First-principles data

Task: estimate the PET-OMat-S (machine-learned potential) result for TaNbC (space group #156).
Answer: shear modulus (Hill average) 100.7 GPa, Young's modulus (Hill average) 262.1 GPa, elastic constant C11 400.9 GPa, elastic constant C12 111.5 GPa, elastic constant C13 132.8 GPa and elastic constant C33 422.8 GPa

Q: What does GFN1-xTB (tight binding) give for Al4As3P (space group #215)?
A: The shear modulus (Hill average) is 30.42 GPa, the Young's modulus (Hill average) is 79.49 GPa, the highest zone-centre vibration of the computed cell is 386.2 cm⁻¹, the energy of mixing from AlP and AlAs in the F-43m structure is -20.06 meV/atom, the Poisson's ratio (Hill average) is 0.306 and the Vickers hardness (empirical estimate) is 4.594 GPa.

Q: What does PBEsol give for KLiSnN2 (space group #115)?
A: The shear modulus (Hill average) is 20.46 GPa, the Young's modulus (Hill average) is 54.94 GPa, the elastic constant C11 is 132.8 GPa and the elastic constant C12 is 35.92 GPa.

Q: What does MACE-MPA-0 (machine-learned potential) give for CuSn4 (space group #68)?
A: The shear modulus (Hill average) is 9.45 GPa, the Young's modulus (Hill average) is 26.63 GPa, the Poisson's ratio (Hill average) is 0.409, the longitudinal speed of sound in a polycrystal is 2.913 km/s, the transverse speed of sound in a polycrystal is 1.141 km/s and the elastic Debye temperature is 132.3 K.

Task: estimate the rSCAN result for Pb2TeS (space group #123).
Answer: shear modulus (Hill average) 28.29 GPa, Young's modulus (Hill average) 71.28 GPa, Poisson's ratio (Hill average) 0.260, longitudinal speed of sound in a polycrystal 3.364 km/s, transverse speed of sound in a polycrystal 1.916 km/s and elastic Debye temperature 202.0 K

Q: What does PET-MAD-S 1.6 (machine-learned potential) give for SnSiGe2 (space group #115)?
A: The shear modulus (Hill average) is 33.65 GPa, the Young's modulus (Hill average) is 85.47 GPa and the energy of mixing from SnGe and SiGe in the F-43m structure is 47.55 meV/atom.

Task: estimate the PET-OMat-S+D3(BJ) (machine-learned potential) result for Cd2AsBr (space group R3m).
Answer: shear modulus (Hill average) 8.36 GPa, Young's modulus (Hill average) 22.83 GPa, elastic constant C11 63.82 GPa, elastic constant C12 37.96 GPa, elastic constant C13 11.90 GPa and elastic constant C33 32.49 GPa

Task: estimate the PET-MAD-S 1.6 (machine-learned potential) result for Hf3Nb5C7N (space group #38).
Answer: shear modulus (Hill average) 173.3 GPa, Young's modulus (Hill average) 426.1 GPa, highest zone-centre vibration of the computed cell 644.8 cm⁻¹, Poisson's ratio (Hill average) 0.229, longitudinal speed of sound in a polycrystal 7.087 km/s and transverse speed of sound in a polycrystal 4.200 km/s

Q: What does GFN1-xTB (tight binding) give for GaAlP2 (space group #160)?
A: The shear modulus (Hill average) is 36.93 GPa, the Young's modulus (Hill average) is 93.88 GPa, the elastic constant C11 is 124.2 GPa, the elastic constant C12 is 45.17 GPa, the elastic constant C13 is 36.59 GPa and the elastic constant C33 is 130.5 GPa.

Q: What does PET-MAD-S 1.6 (machine-learned potential) give for In2CTe (space group R3m)?
A: The shear modulus (Hill average) is 26.71 GPa, the Young's modulus (Hill average) is 69.20 GPa, the elastic constant C11 is 112.8 GPa, the elastic constant C12 is 33.66 GPa, the elastic constant C13 is 28.97 GPa and the elastic constant C33 is 99.48 GPa.

Q: What does PET-OMat-S (machine-learned potential) give for RuCoIrNiSi8 (space group #25)?
A: The shear modulus (Hill average) is 30.92 GPa, the Young's modulus (Hill average) is 87.15 GPa and the highest zone-centre vibration of the computed cell is 367.3 cm⁻¹.

Task: estimate the SevenNet-0 (machine-learned potential) result for NaLiCuW2O8 (space group #1).
Answer: shear modulus (Hill average) 32.47 GPa, Young's modulus (Hill average) 83.99 GPa, highest zone-centre vibration of the computed cell 815.0 cm⁻¹, energy of mixing from Li2CuW2O8 and Na2CuW2O8 in the P-1 structure 6.452 meV/atom, Poisson's ratio (Hill average) 0.293 and longitudinal speed of sound in a polycrystal 4.217 km/s